Computed values

the reaction CH3OH* → CH3* + OH* on Ir(111) precovered with 2.9 CH2CHCH2 per nm², 1.03 nm² cell by RPBE//rev-vdW-DF2 (remark: the program warned about an electronic state; a lower path, on which other bonds change too, may exist; the reactant is unbound in this method, so this means little) => barrier height from the adsorbed reactant to the transition state 2.48 eV
dissociation of adsorbed BH₂OC(CH₃)(CHC(CH₃)(O)) into adsorbed BHOC(CH₃)(CHC(CH₃)(O)) and an adsorbed H atom on the (111) surface of Mo by rev-vdW-DF2 (remark: this method missed its lab check; a lower, chelated state may have been missed) => barrier height from the adsorbed reactant to the transition state 0.03 eV
hydrogen transfer from cyclo[CH₂CH₂CH₂CH₂CH₂CH]* to the mixed Si–Ti-terminated C54-TiSi₂(131) surface (axes a < b < c), giving cyclo[CH₂CH₂CH₂CH₂CHCH]* + H* by r2SCAN+rVV10//rev-vdW-DF2 (remark: the same calculation in rev-vdW-DF2 missed its lab check) => barrier height from the adsorbed reactant to the transition state 0.93 eV
the reaction Al(iPr-amd)(C2H5)* → Al(iPr-amd)* + C2H5* on Al/Cu-terminated η2-CuAl(001) (axes b < c < a), iPr-amd: N,N'-diisopropylacetamidinate by RPBE//rev-vdW-DF2 => barrier height from the adsorbed reactant to the transition state 0.28 eV